First-principles data

We ran r2SCAN+rVV10 on orthorhombic FeSe2(101)/tetragonal InPS4(100) and found that its interface separation energy is 0.359 J/m², its shortest nearest-neighbour distance across the interface is 2.24 angstrom and its potential step due to the interface dipole is -0.946 eV.
We ran r2SCAN on a Co2Si/Ga2AsP(110) Schottky contact and found that its interfacial energy γ is 1.52 J/m².
We ran r2SCAN+rVV10 on cubic SiGe(110)/rhombohedral LaAlO3(10-14) and found that its interface separation energy is 1.94 J/m², its shortest nearest-neighbour distance across the interface is 1.75 angstrom and its potential step due to the interface dipole is 2.59 eV.
We ran r2SCAN on La6Al3S14 in P3 and found that its density ρ is 4.19 g/cm3, its energy above the convex hull of competing phases is 42 meV/atom, its E_coh per atom is 5.35 eV atom⁻¹ and its density of states at the Fermi level is 0.39 per eV per atom.
When a Ti(0001) contact to MoS2 monolayer is calculated with r2SCAN+rVV10 with HSE06 band edges (remark: the sheet didn't stay whole; this method failed a lab check: a barrier's change between two contacts, against spectra), the electron barrier height is 0.815 eV and the hole barrier height is 1.26 eV.
When a Re/GaP(110) Schottky contact is calculated with r2SCAN with HSE06 band edges (remark: this method failed a lab check: a barrier's change between two contacts on one III–V crystal; this method failed a lab check: a barrier's change between two nitrides or other such compounds on Si or Ge), the electron barrier height is 0.993 eV and the hole barrier height is 1.24 eV.
When P-4m2 HgCdTe2(001) [zincblende (100)] on I4/mmm Ca4P2O(001) is calculated with r2SCAN+rVV10 with HSE06 band edges, the valence band discontinuity ΔE_v (positive if higher in HgCdTe2) is 0.487 eV and the conduction band discontinuity ΔE_c (positive if higher in HgCdTe2) is -1.12 eV.
We ran r2SCAN on Bi2ScO6 in P321 and found that its magnetic moment per atom is 0.00 μB per atom.
We ran r2SCAN+rVV10 on rhombohedral Sr2NBr(10-14)/hexagonal LaSeF(10-10) and found that its interface separation energy is 0.743 J/m², its shortest nearest-neighbour distance across the interface is 2.32 angstrom and its potential step due to the interface dipole is -0.853 eV.
We ran r2SCAN+rVV10 on 3C-Ag(110)/orthorhombic LaScO3(001) (remark: this method failed a lab check: work of separation) and found that its interface separation energy is 0.959 J/m².
We ran r2SCAN+rVV10 on tetragonal TiAlN2(001) [rock salt (100)]/monoclinic Y2GeO5(10-1) (remark: this method failed a lab check: work of separation) and found that its interface separation energy is 1.52 J/m².
We ran r2SCAN+rVV10 on Fm-3m Ca(100) on Fm-3m TaN(100) and found that its interface separation energy is 1.39 J/m², its shortest nearest-neighbour distance across the interface is 2.38 angstrom and its V_CPD is -0.242 eV.